First-principles data

crystal & system & theory & remark & result \\
\hline
4H-SiC (P63mc) with a substitutional Te concentration of 3.0×10²¹/cm³ (6.25% of Si lattice sites) & r2SCAN cell dimensions of the dopant-free crystal, periodic neutral dopants, k site 4-fold coordinated by C, local point group m, spin-orbit effects excluded & TASK on r2SCAN geometries & not checked against measurements; its carriers are neither clearly free nor bound; the conduction band edge is ill-defined & ΔE of the lowest split CBM level (doped minus undoped) -1.830 eV; spectral weight (split conduction band edge, lowest level) 14 %; doping-induced shift of the second-lowest level of the split conduction band edge -0.219 eV; spectral weight of the second-lowest sublevel of the split CBM 32 %; doping-induced conduction band edge shift ΔEc for the third split level from the bottom -0.044 eV; spectral weight of the third-lowest level into which the conduction band edge splits 19 % \\
carbon-doped germanium (Fd-3m) with a substitutional dopant concentration of 8.1×10²⁰ cm⁻³ (1.85 at.%) & non-SOC calculation, ordered array of neutral impurities, host at its undoped r2SCAN lattice constants, conduction band edge defined at L & r2SCAN & not checked against measurements; the doped cell is a semimetal & ΔE of the lowest split CBM level (doped minus undoped) -0.230 eV; spectral weight (split conduction band edge, lowest level) 72 %; doping-induced shift of the second-lowest level of the split conduction band edge 0.402 eV; spectral weight of the second-lowest sublevel of the split CBM 26 % \\